| crystal | symmetry | functional | result | observed |
|---|---|---|---|---|
| triclinic Au1 Hg1 O2 | P-1, #2 | r2SCAN shifted to the HSE06 gap | refractive index for 589 nm light polarised at an angle of 37° to the a-axis 2.72; real part of the refractive index at 589 nm with the electric field 38° off the b axis 3.20; refractive index at 589 nm nearly normal to the ab plane 3.43 | - |
| trigonal Al2 La6 Se14 Si1 | P3, #143 | r2SCAN+rVV10 shifted to the HSE06 gap | ordinary-ray index of refraction at a wavelength of 589 nm 2.91; index of refraction for c-polarized light (589 nm) 2.86 | - |
| C8H12BrNO3 | P1 | r2SCAN+rVV10 shifted to the HSE06 gap | real part of the refractive index at 589 nm with the electric field 37° off the b axis 1.59; refractive index for 589 nm light polarised at an angle of 46° to the a-axis 1.68; refractive index at 23° from [001] at a wavelength of 589 nm 1.78 | - |
| CsAgMgBr4 | P21/m | r2SCAN+rVV10 shifted to the HSE06 gap | refractive index for 589 nm light polarised at an angle of 37° to the a-axis 1.82; refractive index n along [010] at λ = 589 nm 1.82; refractive index at 13° from [001] at a wavelength of 589 nm 1.85 | - |
| triclinic C16H16CuN2O5 | P-1, #2 | r2SCAN+rVV10 shifted to the HSE06 gap | refractive index for 589 nm light polarised at an angle of 15° to the a-axis 1.59; refractive index at 21° from [001] at a wavelength of 589 nm 1.83; real part of the refractive index at 589 nm with the electric field 34° off the b axis 1.85 | - |
| rhombohedral Ba2 Eu1 O8 V2 | R-3m, #166 | r2SCAN shifted to the HSE06 gap | ordinary-ray index of refraction at a wavelength of 589 nm 2.56; index of refraction for c-polarized light (589 nm) 2.30 | - |
| RbAgZrTe2S | P21/m | r2SCAN+rVV10 shifted to the HSE06 gap | refractive index for 589 nm light polarised at an angle of 28° to the a-axis 3.16; refractive index at 50° from [001] at a wavelength of 589 nm 3.50; refractive index n along [010] at λ = 589 nm 3.86 | - |
| monoclinic Ac2 Nd1 Te6 Tl3 | C2/m, #12 | r2SCAN+rVV10 shifted to the HSE06 gap | refractive index at 589 nm normal to the ab plane 3.29; refractive index n along [010] at λ = 589 nm 3.31; n (E ∥ a, λ = 589 nm) 3.31 | - |
| monoclinic Hf1 K2 Pb1 Te4 | P2/m, #10 | r2SCAN shifted to the HSE06 gap + SOC | refractive index at 589 nm nearly normal to the ab plane 3.01; refractive index n along [010] at λ = 589 nm 3.62; refractive index for 589 nm light polarised at an angle of 3° to the a-axis 5.40 | - |
| AgCrSnS4 | Imma | r2SCAN shifted to the HSE06 gap | n (E ∥ a, λ = 589 nm) 3.24; refractive index n along [010] at λ = 589 nm 3.33; index of refraction for c-polarized light (589 nm) 3.40 | - |
| monoclinic La1 S3 Y1 | P21/m, #11 | r2SCAN+rVV10 shifted to the HSE06 gap | refractive index at 22° from [001] at a wavelength of 589 nm 2.61; refractive index n along [010] at λ = 589 nm 2.66; refractive index for 589 nm light polarised at an angle of 27° to the a-axis 2.70 | - |
| K2PmBiSe4 | P2/m | r2SCAN+rVV10 shifted to the HSE06 gap | refractive index at 589 nm nearly normal to the ab plane 2.65; refractive index for 589 nm light polarised at an angle of 5° to the a-axis 2.97; refractive index n along [010] at λ = 589 nm 3.03 | - |
| rhombohedral Bi1 Cl6 Cs1 In2 | R3, #146 | r2SCAN shifted to the HSE06 gap + SOC | ordinary-ray index of refraction at a wavelength of 589 nm 2.11; index of refraction for c-polarized light (589 nm) 2.10 | - |
| triclinic C26H40P2 | P-1, #2 | r2SCAN+rVV10 shifted to the HSE06 gap | real part of the refractive index at 589 nm with the electric field 35° off the b axis 1.63; refractive index at 13° from [001] at a wavelength of 589 nm 1.80; real part of the refractive index at 589 nm with the electric field 56° off the b axis 1.83 | - |
| CaBe2P2 | P-3m1 | r2SCAN shifted to the HSE06 gap | ordinary-ray index of refraction at a wavelength of 589 nm 3.14; index of refraction for c-polarized light (589 nm) 3.35 | - |
| monoclinic Cd2 O4 Ra1 Rb2 | C2/m, #12 | r2SCAN shifted to the HSE06 gap | refractive index for 589 nm light polarised at an angle of 17° to the a-axis 1.88; refractive index n along [010] at λ = 589 nm 1.91; refractive index at 56° from [001] at a wavelength of 589 nm 2.07 | - |
| trigonal Ba3 H4 S5 | P-3m1, #164 | r2SCAN+rVV10 shifted to the HSE06 gap | ordinary-ray index of refraction at a wavelength of 589 nm 1.94; index of refraction for c-polarized light (589 nm) 1.89 | - |
| triclinic C15H14N2O2 | P-1, #2 | r2SCAN+rVV10 shifted to the HSE06 gap | real part of the refractive index at 589 nm with the electric field 18° off the b axis 1.63; refractive index at 40° from [001] at a wavelength of 589 nm 1.82; refractive index for 589 nm light polarised at an angle of 25° to the a-axis 1.93 | - |
| Ba2TiO4 | I4/mmm | r2SCAN shifted to the HSE06 gap | ordinary-ray index of refraction at a wavelength of 589 nm 2.16; index of refraction for c-polarized light (589 nm) 2.21 | Ba2TiO4 (P21/c): refractive index 1.954 (at 589 nm, greatest principal value) |
| trigonal O6 Sr1 Te1 V1 | P-31c, #163 | r2SCAN shifted to the HSE06 gap | ordinary-ray index of refraction at a wavelength of 589 nm 2.02; index of refraction for c-polarized light (589 nm) 1.86 | - |
| tetragonal In1 O6 W1 Y1 | P42nm, #102 | r2SCAN shifted to the HSE06 gap | ordinary-ray index of refraction at a wavelength of 589 nm 2.16; index of refraction for c-polarized light (589 nm) 2.24 | - |
| monoclinic As6 Ba1 Pt4 | C2/c, #15 | r2SCAN shifted to the HSE06 gap | refractive index for 589 nm light polarised at an angle of 13° to the a-axis 4.72; refractive index n along [010] at λ = 589 nm 5.13; refractive index at 14° from [001] at a wavelength of 589 nm 5.30 | - |
| Hg2Cd2ZnSe5 | I-4m2 | r2SCAN+rVV10 shifted to the HSE06 gap | ordinary-ray index of refraction at a wavelength of 589 nm 2.76; index of refraction for c-polarized light (589 nm) 2.96 | - |
| monoclinic Cs1 P2 S6 Sc1 Se1 | C2, #5 | r2SCAN+rVV10 shifted to the HSE06 gap | refractive index at 589 nm normal to the ab plane 2.22; refractive index n along [010] at λ = 589 nm 2.35; n (E ∥ a, λ = 589 nm) 2.41 | - |